First-principles data

| Formula | Space group | System | Theory | Remark | max. power factor/τ (T = 300 K) [×10¹⁰ W/(m K² s)] | max. power factor/τ (T = 600 K) [×10¹⁰ W/(m K² s)] | max. power factor/τ (T = 900 K) [×10¹⁰ W/(m K² s)] |
|---|---|---|---|---|---|---|---|
| wurtz-stannite Li$_2$CdSiS$_4$ | - | free holes | HSE06 with spin–orbit coupling | - | 11 | 18 | 23 |
| orthorhombic BiV$_3$O$_9$ | C222$_1$ | electron carriers | r²SCAN with spin–orbit coupling | The electrons are so heavy that they may hop rather than move in bands, which the calculation assumes | 4.8 | 5.0 | 4.7 |
| rhombohedral Sr$_3$ScIrO$_6$ | R-3c | free holes | r²SCAN with spin–orbit coupling | The holes are so heavy that they may hop rather than move in bands, which the calculation assumes | 8.6 | 7.0 | 5.5 |
| LiTbO2 | Pnma | electrons | HSE06 | - | 8.9 | 23 | 42 |